Calculated properties

splitting of RhCl(PF3)2* into RhCl(PF3)* and PF3* on the (211) face of rhodium with preadsorbed silicon at 4.5 × 10¹⁴ cm⁻², in-plane cell area 1.78 nm² by RPBE//rev-vdW-DF2 (remark: a bond is so stretched that an adsorbate may be little more than its pieces; it may split as it lands; no saddle, as the path falls straight to the products; further bonds break past the saddle) → forward barrier on the proposed reaction coordinate, measured from the adsorbed reactant 0.25 eV